Calculated properties

Crystal, Symmetry, System, Functional, Remark, Result
alpha-quartz silicon(IV) oxide, -, "Sc substituting for Si, at the chemical-potential limit giving the lowest formation energy, Δμ(Sc) = -8.22 eV, Δμ(Si) = -6.86 eV (elemental references)", r²SCAN with HSE06 band edges, not converged with the cell's size; an unsure finite-size correction; not checked against measurements, formation energy with Fermi level at valence band top (charge +3) 2.38 eV
"hydroxylated monoclinic HfO2(-111), with 2.3 terminal OH and 2.3 bridging OH per nm²", -, "Se atom (bonded to 2 H, and to Hf of the surface) of intact adsorbed H2Se, coverage 0.76 per nm²", PBEsol ΔSCF on r²SCAN+rVV10 geometries, "not checked against measurements; at best metastable, as a reacted form is lower", core-level Se 3d5/2 binding-energy shift (relative to Se bonded to 2 H in gaseous H2Se) -0.99 eV
clean α-Al₂O₃(0001) surface, -, "F atom (in F3S; bonded to S; F-S 1.60 Å) of reacted SF4 (split into F3S (on O) and F (on Al)), coverage 0.73 × 10¹⁴ cm⁻²", r²SCAN+rVV10, other products may be lower, height above the adsorbate-free surface's top heavy atom 3.5 Å
monoclinic ZrO2, P21/c, "C on O's site next to Y on Zr's site, charge 0, at a 3-fold site of O, C1 symmetry, local vibrational mode: the only one, mainly a stretch of O-C", DFT (r2SCAN), "its lab check passed, but had no case like this", harmonic wavenumber 905 cm-1; harmonic wavenumber (¹³C in place of ¹²C at the defect's C) 882 cm-1; harmonic wavenumber (¹⁸O in place of ¹⁶O at an O 1.45 Å from the defect's C) 890 cm-1
4H-SiC, P63mc, "B on C's site next to vanadium (V, which isn't a vacancy) on Si's site, 4H polytype, charge -1, spin 1/2, on the quasi-cubic site of C and the quasi-cubic site of Si, about Cs symmetry, nucleus: V with 3 C at 1.97 to 1.98 Å and 1 B at 2.00 Å, part of the defect and with the most spin", PBEsol on HSE06 geometries, a mean over unlike nuclei or directions; sensitive to the k-mesh, net spin on the atom (in its Voronoi cell) 0.850 electrons